DFT-r2SCAN run on cesium potassium plutonium oxide (Cs₂K₃PuO₆) in C2/m finished: formation energy = -2.06 eV per atom
r2SCAN+rVV10 run on BrHg₂IS in C2/m finished: formation energy = -0.34 eV per atom
r2SCAN+rVV10 run on Br₃La₉Sb₁₆ in P6₃/m finished: formation energy = -1.25 eV per atom
DFT-r2SCAN run on Ru₅Ir intermetallic in P6̄2m finished: formation energy = -0.04 eV per atom
DFT-r2SCAN run on Y4Cu5As8 in Amm2 finished: formation energy = -0.84 eV per atom
DFT-r2SCAN run on KO₃TeTl in P3̄ finished: formation energy = -1.29 eV per atom
r2SCAN+U run on K2SrMnF6 in P21/c finished: formation energy = -3.34 eV per atom
DFT-r2SCAN run on magnesium copper arsenide (MgCuAs) in Pnma finished: formation energy = -0.43 eV per atom
DFT-r2SCAN run on Cu2IrS4 in Imma finished: formation energy = -0.33 eV per atom
r2SCAN+rVV10 run on HgC₁₂N₆H₈Cl₂ in P1̄ finished: formation energy = 0.05 eV per atom
DFT-r2SCAN run on Ba3WO6 in Fm-3m finished: formation energy = -2.83 eV per atom
DFT-r2SCAN run on Ti₃Co₂Al₃ intermetallic in P6̄2m finished: formation energy = -0.45 eV per atom
DFT-r2SCAN run on CaHf₂Ir₃ intermetallic in P4/mmm finished: formation energy = -0.87 eV per atom
DFT-r2SCAN run on AgO₄PdSb in Imma finished: formation energy = -0.89 eV per atom
r2SCAN+rVV10 run on C10H9N3O3 in P-1 finished: formation energy = -0.22 eV per atom
DFT-r2SCAN run on copper gold arsenide (Cu₁₄AuAs) in Amm2 finished: formation energy = 0.05 eV per atom